Simulation summary

A neutral Pd-on-Y antisite in Y2Pd2Ga3 (space group C2/m) (28-atom cell, from the pure elements) was studied in vdW-DF-C09 (remark: doubtful: it includes the strain energy of another functional's geometry), where its formation energy equals 1.57 eV.
Within DFT (PBEsol), a neutral Mo vacancy in W3MoS4Se2Te2 (space group P3m1) (48-atom cell, from the pure elements) (remark: doubtful: it includes the strain energy of another functional's geometry) is found to have a formation energy of 6.26 eV.